Simulation summary

| compound | symmetry | method | remark | total magnetic moment per atom [Bohr magnetons per atom] |
|---|---|---|---|---|
| Ba3IrN3 | P63/m | DFT (r2SCAN) | - | 0.00 |
| Pt3Cd2Ge | R-3m | DFT (r2SCAN) | - | 0.00 |
| In4Sb2S9 | P21/m | HSE06+D3 | - | 0.00 |
| SnV3O8 | P2 | hybrid DFT (HSE06) | - | 0.25 |
| Mg2ZrIr3 | Cmmm | DFT (r2SCAN) | - | 0.00 |
| Nb8Rh23Ag | P4/mmm | DFT (r2SCAN) | - | 0.00 |
| LiTeBr4 | P-1 | r2SCAN+rVV10 | - | 0.00 |
| Ca2Pd5As2 | P4/mmm | DFT (r2SCAN) | - | 0.00 |
| Mn2SiO4 | Pnma | r2SCAN+U+rVV10 | - | 0.00 |
| InAl3Te4 | P63mc | r2SCAN+rVV10 | - | 0.00 |
| Ge2Sb2Te4S | P-3m1 | HSE06+D3 | - | 0.00 |
| Ho2CuSi4O12 | P-1 | DFT (r2SCAN) | 4f moments left out; the magnetic order is undecided | 0.05 |
| SrGe(PO4)2 | C2/m | r2SCAN+rVV10 | - | 0.00 |
| tetragonal calcium titanium oxide | I4/mcm | DFT (r2SCAN) | - | 0.00 |
| ThTcGe2 | Pnma | r2SCAN+rVV10 | - | 0.00 |
| Na3SnF7 | Cm | r2SCAN+rVV10 | - | 0.00 |
| La2Zn5Al | Cmcm | DFT (r2SCAN) | - | 0.00 |
| ScPd4Au4 | I4/mmm | DFT (r2SCAN) | - | 0.00 |
| Ag16Hg8Ge7IrS32 | P1 | DFT (r2SCAN) | - | 0.00 |
| FeAlTiO5 | C2/m | r2SCAN+U | - | 0.00 |
| rutile titania | P42/mnm | r2SCAN+U | - | 0.00 |
| Hg5Te4S | I-4 | r2SCAN+rVV10 | - | 0.00 |
| BiCdSe2Br | Pnma | r2SCAN+rVV10 | - | 0.00 |
| Li16Tl15MgZn16S32 | P1 | r2SCANh | the magnetic order is undecided | 0.01 |
| dimagnesium silicide | Fm-3m | r2SCAN+rVV10 | - | 0.00 |
| Cs4Sc3GaP8S28 | C2 | HSEsol | - | 0.00 |
| Ca3Cu11 | Immm | r2SCAN+rVV10 | - | 0.00 |
| Ti2Co7 | Fmmm | DFT (r2SCAN) | - | 1.05 |
| Hf4NbC4 | I4/m | DFT (r2SCAN) | - | 0.00 |
| Ni4Ta2O9 | Pbcn | DFT (r2SCAN) | - | 0.00 |
| MoNiB2 | Pnma | DFT (r2SCAN) | - | 0.00 |
| Ge3TeSe2 | Cm | r2SCAN+rVV10 | - | 0.00 |